Computed values

r2SCAN predicts that Si at the Hf position complexed with a vacancy on the O sublattice in monoclinic HfO$_{2}$ (space group No. 14) (net charge 0, oxygen site of coordination number 3, defect symmetry C1) has an average distance between the defect Si atom and 2 neighboring O atoms of 1.713 Å and a net μ$_{spin}$ of 0 μB.